Calculated properties

1. amorphous W₃₉Si₂₃N₃₈ with one W atom replaced by Bi, averaged over sites: r2SCAN (remark: not checked against measurements; a learned potential made the glass; some hops differ from the host atom's; only 2 sites gave a value; sites were chosen for an easy hop of the host's atom) binding energy to a neighbouring W vacancy (positive if they attract) 1.79 eV, activation energy of the vacancy hop relative to W's own (barrier difference less binding) -1.65 eV
2. Ge (germanium), gallium-bismuth pair (Ga_Ge–Bi_Ge), at the measured lattice, charge 0, atom: Ga with 3 Ge at 2.40 Å and 1 Bi at 2.68 Å, part of the defect: r2SCAN ΔSCF (remark: such values missed their lab check, which had only other elements; one k-point can split like atoms by about 0.3 eV) core-level Ga 2p binding-energy shift (relative to Ga on Ge's site at charge -1) 0.46 eV, initial-state part of the Ga 2p shift (relative to Ga on Ge's site at charge -1) 0.47 eV, final-state (screening) part of the Ga 2p shift (relative to Ga on Ge's site at charge -1) -0.01 eV
3. a Si vacancy near the interface of pseudomorphic Si0.5Ge0.5 on Si(001), 2.1 Å into the Si0.5Ge0.5 from interface 1, at a site bonded to 1 Ge + 3 Si, Fermi level at the VBM of Si0.5Ge0.5, against Si: r2SCAN (remark: one site in one model; not checked against measurements) formation energy (charge 0) 3.14 eV, formation energy (charge -1) 3.29 eV, formation energy (charge -2) 3.74 eV
4. Ga₂O₃ in the amorphous phase, O atom (bonded to 3 Ga; 3.62 Å from the defect) at interstitial H (charge -1; as a hydroxyl; nearest metals Ga at 2.4 Å, Ga at 2.4 Å, Ga at 2.9 Å, Ga at 3.3 Å and Ga at 3.4 Å): HSE06 on r2SCAN geometries (remark: such values missed their lab check; a learned potential made the glass; metals trap two of the electrons; includes a lasting rearrangement of the glass) quadrupole coupling C_Q of ¹⁷O 5.78 MHz
5. Hf₀.₅Zr₀.₅O₂ in the polar orthorhombic Pca2_1 structure with Gd replacing 6.25% and Ti replacing 3.12% of the cations, charge-balanced by vacancies on 1.56% of the O sites, 0 GPa, Zr₁₅Hf₁₄Gd₂TiO₆₃ quasirandom supercell, single configuration: r2SCAN+rVV10 mean Born effective charge of Gd 4.07 e, mean Born effective charge of Hf 5.23 e, mean Born effective charge of Zr 5.33 e, mean Born effective charge of Ti 4.90 e, mean Born effective charge of O -2.64 e
6. amorphous gallium-zinc oxide (1:5 Ga:Zn), Zn atom (bonded to 3 O at 1.89 to 1.93 Å), melt-quench model no. 5, without defects: r2SCAN (remark: such values missed their lab check; a learned potential made the glass) quadrupole coupling C_Q of ⁶⁷Zn 52.0 MHz, field-gradient asymmetry η 0.23
7. the reaction Si3H8* → SiH3SiH2SiH2* + H* on Si-terminated CoSi2(111) precovered with 3.4 (EtCp) per nm², 1.49 nm² cell: harmonic transition-state theory on optB88-vdW//rev-vdW-DF2 (remark: the same calculation in rev-vdW-DF2 missed its lab check on clean surfaces' barriers; the layer has a lower arrangement that the search missed; the barrier may be too high, as the path starts above the reactants' lowest state) log10 of the forward rate constant in s⁻¹ (200 °C) -10.4, log10 of the forward rate constant in s⁻¹ (300 °C) -6.7, log10 of the forward rate constant in s⁻¹ (400 °C) -4.1, log10 of the reaction probability per collision from the gas (300 °C, if the layer doesn't block it) -18.1
8. TiSi (titanium monosilicide) [Pnma], substitutional rhenium on the silicon site (Re_Si): RPBE on r2SCAN geometries (remark: not checked against measurements) solution energy (against bulk Re and bulk Si) 2.30 eV
9. inward diffusion of N at the Si/Ti-terminated C54-TiSi2(131) surface, axes a < b < c, the most weakly bound atom of an adsorbed layer of 9.5 N atoms/nm² (7 per cell), with the others left on the surface, from its most stable site up to 2.15 Å deep to that 2.15 to 4.3 Å deep: RPBE on rescaled rev-vdW-DF2 geometries (remark: not checked against measurements; the layer reconstructs the surface, and other reconstructions may be lower) overall barrier (without zero-point energy) 1.98 eV
10. the reaction Ru(PhEt)(chd)(g) + 7 N2H4(g) → Ru(s) + 14 HCN(g) + 16 H2(g), PhEt: ethylbenzene, chd: 1,3-cyclohexadiene: CCSD(T) with measured sublimation enthalpies reaction enthalpy at 298 K 10.01 eV
11. GeSe₂ glass, one He atom, most stable site in a single supercell, center 3.69 Å from the nearest unperturbed host atom, shortest guest–host distance d(He–Se) = 3.70 Å: r2SCAN+rVV10 (remark: not checked against measurements; a learned potential made the glass) solution energy (from the free gas, negative if bound) -0.03 eV, zero-point correction to the solution energy 0.01 eV
12. CuAl2 [I4/mcm], Re migration by the vacancy mechanism, on Al's site, paired with a vacancy of Al: optB86b-vdW on r2SCAN geometries (remark: not checked against measurements) solute-vacancy binding energy (positive if they attract) 0.18 eV
13. GaP (F-43m) with Ge on 3.12% of the Ga sites (7.7×10²⁰ cm⁻³), periodic array of neutral dopants, at the undoped r2SCAN lattice, no spin-orbit coupling: r2SCAN (remark: not checked against measurements; its carriers are neither clearly free nor bound) shift of the valence band edge on doping (aligned at the host's cores) -0.035 eV, spectral weight kept by the valence band edge 100 %, share of the valence band edge on Ge 0.5 %
14. 4H-silicon carbide [P6₃mc], titanium-phosphorus pair (Ti_Si–P_Si), 4H polytype, charge 0, spin 1/2, on the quasi-cubic site of Si and the quasi-cubic site of Si, about C1 symmetry, nucleus: Si with 4 C at 1.84 to 1.91 Å, 3.02 Å from the atom with the most spin: r2SCAN on HSE06 geometries net spin on the atom (in its Voronoi cell) 0.009 electrons
15. adsorbate-free GaN(101̄0), ordered monolayer of the phosphonic acid C11H25O3P (R-PO(OH)2 → RPO3H* + H*, R = undecyl, H* on a surface anion), packing density 4.06 molecules/nm², 2 per supercell: r2SCAN+rVV10 on rev-vdW-DF2 geometries (remark: not checked against measurements; protons moved, so the layer isn't quite the equation's product) reaction energy per molecule (from the uncoated surface and the gas, negative if favourable) -5.45 eV
16. the reaction Ni(Me-amd)* → Ni* + Me-amd* on Ni/Si-terminated NiSi(010) (axes b < a < c), Me-amd: N,N'-dimethylacetamidinate: r2SCAN+rVV10//rev-vdW-DF2 (remark: the same calculation in rev-vdW-DF2 missed its lab check; the barrier may be too low, as DFT didn't follow the whole path) activation barrier from the adsorbed reactant 0.65 eV
17. Cu (copper) [Fm3̄m], substrate-free layer, 1.14 nm thick, parallel to the (110) plane, thickness: 9 atomic layers, top-side adsorbate: ordered F at 5.5 atoms/nm², temperature: 300 K, transport direction: [001]: RPBE on rescaled r2SCAN geometries (remark: not checked against measurements) ballistic conductance per width 11.4 G₀/nm, ballistic conductance per cross-sectional area 0.756 ×10¹⁵ S/m², ratio to the bulk's ballistic conductance per area 0.719, ratio to the bulk's conductivity (at the same constant relaxation time) 0.537, ratio to the clean film's ballistic conductance (along the same crystal direction) 0.846
18. hydrolysis of the Si–O bond of SiH₃-OH in aqueous solution, +3 explicit H2O, pure H2O, associative: LC-ωPBE-D3(BJ)/SMD//B3LYP-D4 (remark: this method missed its lab check) Gibbs energy barrier at 25 °C (largest rise from the reactants or any minimum reached first) 90.5 kJ/mol, log10 of the Eyring rate per bond in s⁻¹ (25 °C, in pure water) -3.1
19. InP (indium phosphide), phosphorus-on-indium antisite (P_In), charge +1, spin 1/2, about C3v symmetry, nucleus: In with 4 P at 2.56 to 2.57 Å, 10.51 Å from the atom with the most spin, mean of 3 alike: HSE06 (remark: its structure isn't quite that of the measured centre; the isotropic part lacks core polarization) principal ¹¹⁵In hyperfine value (smallest in size) 22.2 MHz, principal ¹¹⁵In hyperfine value (middle in size) 22.4 MHz, principal ¹¹⁵In hyperfine value (largest in size) 25.2 MHz
20. P substituting for Ni at the coincidence interface of NiAl(110) with two sheets of graphene, one solute atom per 1.04 nm², matched at 9:20 surface cells, rotated by 30°, graphene strained by 0.8% and -1.2%: r2SCAN+rVV10 (remark: the same calculation in r2SCAN missed its lab check; an idealized interface, with no sites tried inside the graphene) Rice-Wang change in the work of separation per solute atom (negative if embrittling) (solute on the NiAl fracture surface) -0.06 eV, change in the work of separation per area (solute on the NiAl fracture surface) -0.01 J/m²
21. adsorbate-free Ir(111), band of the Ir-O stretch of O bonded to Ir and Ru (2 modes per cell) at the reacting site after the step RuO4 → RuO3* + O*, cell covering 1.0 square nanometres: rev-vdW-DF2 (remark: the product may have lower forms) mean length of the stretching bonds 2.010 Å
22. a-HfO₂ functionalized with OH at 6.7 groups/nm², Zn atom (in C2H5Zn; bonded to C, and to 2 O of the surface) of the adsorbed product of the step O-H* + ZnEt2 → O-ZnEt* + C2H6, coverage = 0.84/nm2: r2SCAN ΔSCF on r2SCAN+rVV10 geometries (remark: not checked against measurements; one small patch, and a learned potential made the glass; the product may have lower forms) core-level Zn 2p3/2 binding-energy shift (relative to Zn bonded to 2 C in gaseous ZnEt2) -1.95 eV, initial-state part of the Zn 2p3/2 shift (relative to Zn bonded to 2 C in gaseous ZnEt2) -1.09 eV, final-state (screening) part of the Zn 2p3/2 shift (relative to Zn bonded to 2 C in gaseous ZnEt2) -0.86 eV
23. amorphous indium-zinc oxide (1:3 In:Zn), Zn atom (bonded to 4 O; 2.32 Å from the defect) at interstitial H (charge +1; as a hydroxyl; nearest metals Zn at 2.3 Å, Zn at 2.4 Å, In at 2.6 Å, In at 2.8 Å and In at 2.9 Å): LAK on r2SCAN geometries (remark: such values missed their lab check; a learned potential made the glass) quadrupole coupling C_Q of ⁶⁷Zn 17.7 MHz
24. titanium interstitial in amorphous HfSiO₄, EF at midgap: HSE06 on r2SCAN geometries (remark: not checked against measurements; a learned potential made the glass) most stable charge state 3 e
25. HCl adsorbed on Ni-terminated δ-Ni2Si(100) (axes b < a < c) precovered with 15.3 Si per nm², 1.05 nm² cell: optB88-vdW//rev-vdW-DF2 (remark: the same calculation in rev-vdW-DF2 missed its lab check on clean surfaces) adsorption energy (negative if bound) -0.40 eV
26. SiO₂(101) (α-cristobalite, 4.9 single silanols/nm²), band of the Si-O stretch of OH bonded to Si (mixed with the bend of OH bonded to Si; motion of the slab's own bonds; 8 modes per cell) at the reacting site before the step O-H* + HfI4 → O-HfI3* + HI, cell covering 1.6 square nanometres: HSE06-D3(BJ) (remark: not checked against measurements) infrared intensity (per cell, field normal to the surface) 650 km/mol
27. amorphous gallium-zinc oxide (2:1 Ga:Zn), Zn atom (bonded to 4 O at 1.90 to 2.00 Å), melt-quench model no. 5, without defects: HSE06 on r2SCAN geometries (remark: such values missed their lab check; a learned potential made the glass) quadrupole coupling C_Q of ⁶⁷Zn -13.1 MHz
28. 2×1-reconstructed Si(001) with unrebonded SB steps, otherwise H-terminated, reaction SbH3(g) → SbH2* + H* (dissociative adsorption) at two neighbouring atoms of a step's edge (bare Si and bare Si), cell cross-section 4.73 nm² parallel to the surface: r2SCAN+rVV10 (remark: a structure isn't fully relaxed; its electronic state is in doubt) zero-point correction to the adsorption energy before reaction 0.03 eV
29. SiH₃CH₃(ads) → CH₃(ads) + SiH₃(ads) on the Si-terminated (111) surface of NiSi₂ at a CH₂CHCH₂ precoverage of 5.2 nm⁻², 1.15 nm² of surface per periodic cell: r2SCAN+rVV10//rev-vdW-DF2 (remark: not checked against measurements; the surface itself rearranges; the layer has a lower arrangement that the search missed; the search may have missed a lower arrangement of the layer) reaction energy (each species adsorbed separately) -0.12 eV
30. β-silicon nitride, vacancy-carbon pair (V_N–C_Si), N site with Si coordination number 3 and average bond distance 1.74 Å, supercell moment 1 μB for charge -2, 0 μB for charge -3, metastable atomic arrangement for charge -3: HISS (remark: the same atoms are lower as another defect) mass-weighted displacement ΔQ between the charge states (-2/-3) 1.24 amu^½ Å, largest displacement of an atom between the charge states (-2/-3) 0.13 Å
31. amorphous Al2O3 with 7.2 F per nm², etch step *AlF2 + *O + HF(g) + H2O(g) → *AlF2-F + *O-H + H2O(g), where F is shared with Al (HF splitting its H-F bond over AlF2 and O, with H2O as the proton's relay), at a site with one Al that starts bonded to F at 1.65, F at 1.72, O at 1.79 and O at 1.82 Å, 1.11 nm² cell: r2SCAN+rVV10 (remark: one patch of a glass that a learned potential made; one site of one small amorphous model; other bonds change too; the surface is metastable, as it has a lower form) highest occupied level of the slab (after the step, with any gaseous product gone, relative to vacuum) -8.52 eV, lowest unoccupied level of the slab (after the step, with any gaseous product gone, relative to vacuum) -3.95 eV, change in the cell's outward dipole (after the step, with any gaseous product gone, from the surface before the step) 0.02 e Å
32. zinc blende boron nitride, boron-on-nitrogen antisite (B_N), spin magnetic moments of 1 and 2 μB in charge states +1 and 0, respectively: HSE06 (remark: the spin is unsure; from an extrapolated curve; such barriers missed their lab check, and real ones can be far lower) classical capture barrier from the configuration-coordinate curves (electron capture at charge +1) 2.26 eV